Task: estimate the scalar-relativistic CCSD(T) result for an isolated neutral Pd–I atom pair (lowest electronic state found, head-on collision, by centre-of-mass energy) (remark: not checked against measurements).
Answer: distance of closest approach (at 1 eV) 1.959 Å, distance of closest approach (at 3 eV) 1.869 Å, distance of closest approach (at 10 eV) 1.696 Å, distance of closest approach (at 30 eV) 1.485 Å and distance of closest approach (at 100 eV) 1.224 Å

Task: estimate the scalar-relativistic PBE0 result for an isolated pair of neutral K and Nb atoms (lowest electronic state found, head-on collision, by centre-of-mass energy) (remark: not checked against measurements).
Answer: distance of closest approach (at 1 eV) 2.206 Å, distance of closest approach (at 3 eV) 1.947 Å, distance of closest approach (at 10 eV) 1.641 Å, distance of closest approach (at 30 eV) 1.365 Å, distance of closest approach (at 100 eV) 1.061 Å and distance of closest approach (at 300 eV) 0.811 Å

Q: What does scalar-relativistic LDA give for an isolated neutral Kr–I atom pair (lowest electronic state found, head-on collision, by centre-of-mass energy) (remark: not checked against measurements)?
A: The distance of closest approach (at 1000 eV) is 0.691 Å and the distance of closest approach (at 3000 eV) is 0.4846 Å.

Task: estimate the scalar-relativistic LDA result for an isolated neutral Y–Rh atom pair (lowest electronic state found, head-on collision, by centre-of-mass energy) (remark: not checked against measurements).
Answer: distance of closest approach (at 1000 eV) 0.669 Å and distance of closest approach (at 3000 eV) 0.4744 Å